When ScZn2Ga in Cmcm is calculated with r2SCAN meta-GGA, the electrons per atom (filled shells, Sc 3d) is 2.0, the band centre from the Fermi level (filled shells, Sc 3d) is -1.70 eV, the electrons per atom (filled shells, Zn 3d) is 9.9, the band centre from the Fermi level (filled shells, Zn 3d) is -7.59 eV, the electrons per atom (filled shells, Ga 4s) is 1.4 and the band centre from the Fermi level (filled shells, Ga 4s) is -7.02 eV. We ran r2SCAN meta-GGA on MgPt5Te in P4/mmm and found that its width of hyperbolic range is 0.00 eV and its mean interband ε2 from 800 to 2500 nm is 64.